tetragonal AgCu₉Be₅Si₅Te₂₀ in I4̄, No. 82
functional: r²SCAN+rVV10
total magnetic moment per atom: 0.0 μB/atom

hexagonal KNi₄Sc₁₆Ge₄Te₁₆ in P6̄m2, No. 187
functional: r²SCAN+rVV10
total magnetic moment per atom: 0.0 μB/atom

orthorhombic Cu₂PdPt₂O₅ in Cccm, No. 66
functional: DFT-r2SCAN
total magnetic moment per atom: 0.0 μB/atom

Bi4GeS7 in P21/m
functional: vdW-DF-cx
total magnetic moment per atom: 0.0 μB/atom

orthorhombic Mo₄NiPt₃ in Pmmn, No. 59
functional: DFT-r2SCAN
remark: the magnetic order is undecided
total magnetic moment per atom: 0.0 μB/atom

garnet-type LLGG
functional: DFT-r2SCAN
total magnetic moment per atom: 0.0 μB/atom

rhombohedral Li₂Cd₂S₃ in R3̄m, No. 166
functional: r²SCAN+rVV10
total magnetic moment per atom: 0.0 μB/atom

cubic ScHfPd₂ in Fm3̄m, No. 225
functional: DFT-r2SCAN
total magnetic moment per atom: 0.0 μB/atom